Calculated properties

- RbKCl2F12 (space group R-3): mBEEF (remark: doubtful: it includes the strain energy of another functional's geometry) energy of mixing ΔE_mix (reference states: KClF6 and RbClF6, both in space group R-3) 1.062 meV/atom